HSE06 run on zinc-blende AlP (space group F-43m), Ti on Al's site finished: nearest-neighbor Ti-P distance (charge state +1) = 2.38 Å, Δr(Ti) from the lattice site, q = +1 = 0.07 Å, nearest-neighbor Ti-P distance (charge state 0) = 2.42 Å, Δr(Ti) from the lattice site, q = 0 = 0.06 Å, nearest-neighbor Ti-P distance (charge state -1) = 2.45 Å, Δr(Ti) from the lattice site, q = -1 = 0.01 Å